First-principles data

Task: estimate the r2SCAN result for the (1 1 0) facet of Hf4ZrC5 [C2/m, #12] (6.2 Å slab).
Answer: work function 3.56 eV